Simulation summary

We ran r²SCAN on monoclinic CuMg$_{5}$O$_{6}$ (C2/m, monoclinic) and found that its gap slope with pressure is -10.2 meV/GPa, its theoretical gap slope with log volume is 1.67 eV, its theoretical least direct gap slope with log volume is 1.67 eV, its log moment slope with log volume is 0.09 and its hydrostatic bulk modulus is 164 GPa.

When Lu3BiO3 (C2/m) is calculated with r²SCAN, the gap slope with pressure is 11.4 meV/GPa, the theoretical gap slope with log volume is -1.26 eV, the theoretical least direct gap slope with log volume is -5.59 eV and the hydrostatic bulk modulus is 111 GPa.

When trigonal PdRe$_{2}$O$_{8}$ (P-3, trigonal) is calculated with r²SCAN+rVV10, the gap slope with pressure is -111 meV/GPa, the theoretical gap slope with log volume is 2.14 eV, the theoretical least direct gap slope with log volume is 0.38 eV, the log moment slope with log volume is 0.08 and the hydrostatic bulk modulus is 19.3 GPa.

We ran r²SCAN on triclinic Sr$_{2}$B$_{5}$O$_{9}$(OH)·H$_{2}$O (P1, triclinic) and found that its gap slope with pressure is 97.0 meV/GPa, its theoretical gap slope with log volume is -6.82 eV, its theoretical least direct gap slope with log volume is -6.73 eV and its hydrostatic bulk modulus is 70.3 GPa.